Simulation summary

Cu2S (No. 57) by a learned potential, Reuss's bound at 300 K, on a structure that the potential relaxed and DFT didn't -> bulk modulus in the Reuss approximation at 300 K computed with a machine-learned force field 38.9 GPa
LiZnAl (No. 74) by r²SCAN, for the best-conducting or the mean polarisation -> ħω_p of the lowest plasmon (most conductive polarisation or polarisation average) 12.78 eV